{"formula": "Nb₃ZrO₆", "sg": "R3̄, No. 148", "xc": "GGA-PBE", "G [GPa]": 61, "elastic modulus [GPa]": 158}
{"formula": "Ta2Nb2Pd", "sg": "Fmmm", "xc": "r²SCAN", "G [GPa]": 42.5, "elastic modulus [GPa]": 119}
{"formula": "Be₄MnCr", "sg": "F4̄3m, No. 216", "xc": "r²SCAN", "G [GPa]": 152, "elastic modulus [GPa]": 305}
{"formula": "CoFeUSi₂", "sg": "P4/nmm, No. 129", "case": "without spin polarization", "xc": "r²SCAN", "G [GPa]": 109, "elastic modulus [GPa]": 275}
{"formula": "AuLuSi", "sg": "P6̄m2, No. 187", "xc": "r²SCAN", "G [GPa]": 43, "elastic modulus [GPa]": 111}
{"formula": "Ru₃SmB₂", "sg": "P6/mmm, No. 191", "xc": "GGA-PBE", "G [GPa]": 104.6, "elastic modulus [GPa]": 271}
{"formula": "cubic perovskite NiAgF₃", "sg": "Pm3̄m, No. 221", "xc": "r²SCAN+U", "G [GPa]": 37, "elastic modulus [GPa]": 99}
{"formula": "ZrTi4N5", "sg": "C2/m", "xc": "GGA-PBE", "G [GPa]": 167, "elastic modulus [GPa]": 413}
{"formula": "Co₃TaB₂", "sg": "Cmmm, No. 65", "case": "without spin polarization", "xc": "GGA-PBE", "G [GPa]": 156, "elastic modulus [GPa]": 395}
{"formula": "YCo3B", "sg": "Pm-3m", "xc": "r²SCAN", "G [GPa]": 83, "elastic modulus [GPa]": 210}
{"formula": "MgBe2P2", "sg": "P-3m1", "xc": "r²SCAN", "G [GPa]": 64.4, "elastic modulus [GPa]": 157}
{"formula": "tribarium tungstate (Ba₃WO₆)", "sg": "P2₁/c, No. 14", "xc": "r²SCAN", "G [GPa]": 31.9, "elastic modulus [GPa]": 87}
{"formula": "Ni₆Si₂B", "sg": "P6̄2m, No. 189", "xc": "r²SCAN", "G [GPa]": 87, "elastic modulus [GPa]": 232}
{"formula": "Na2(OH)I", "sg": "P21/m", "xc": "GGA-PBE", "G [GPa]": 2.9, "elastic modulus [GPa]": 8}
{"formula": "Ta3Ni4Be2Si2", "sg": "Immm", "xc": "GGA-PBE", "G [GPa]": 113, "elastic modulus [GPa]": 287}
{"formula": "In3AlTe6", "sg": "Pm", "xc": "r²SCAN", "G [GPa]": 6, "elastic modulus [GPa]": 16}